[HSE06 hybrid DFT] TaVCu6Zn4 (space group I4/mmm) (remark: doubtful): energy of mixing from TaCu3Zn2 and VCu3Zn2 in the P4/mmm structure = -9.120 meV/atom